DFT results

BaFe4As4 (P4/mmm), no spin | r2SCAN meta-GGA | D$_{calc}$: 6.48 g/cm^3 | energy of cohesion: 3.68 eV per atom | total density of states (TDOS) at E$_F$: 0.669 per eV per atom
CaNiScO$_4$ (P$\bar{1}$) | r2SCAN+U | D$_{calc}$: 4.32 g/cm^3 | energy relative to competing phases: 45 meV per atom
LuMoGe (P$\bar{6}$2m) | r2SCAN meta-GGA | D$_{calc}$: 10.08 g/cm^3 | energy relative to competing phases: 200 meV per atom | energy of cohesion: 5.01 eV per atom | total density of states (TDOS) at E$_F$: 0.40 per eV per atom
GeN (Pbca) | r2SCAN meta-GGA | D$_{calc}$: 5.19 g/cm^3 | energy of cohesion: 4.39 eV per atom